HSE06 ΔSCF on r2SCAN geometries gives a Ga atom (neighbours O at 1.82, 1.82, 1.84 and 1.87 Å; nearest metal Zn at 2.99 Å) in amorphous InGaZnO4 generated with a cooling rate of 3 K/ps (defect-free, quenched sample 5) (remark: not checked against measurements; a learned potential made the glass) a ΔBE(Ga 2p) relative to the Ga mean in the defect-free film of -0.57 eV.